Simulation summary

- monoclinic HfO2 in P21/c, C on O's site next to Zr on Hf's site, charge +3, spin 1/2, on the O site with 3 Hf at a mean 2.08 Å, about C1 symmetry, nucleus: Hf with 6 O at 2.06 to 2.19 Å and 1 C at 2.31 Å, 2.31 Å from the atom with the most spin: HSE06 hybrid DFT (remark: the isotropic part lacks core polarization) isotropic hyperfine coupling constant of ¹⁷⁷Hf 17.3 MHz, ¹⁷⁷Hf dipolar HFC A_dip (A∥ = A_iso + 2A_dip) 11.0 MHz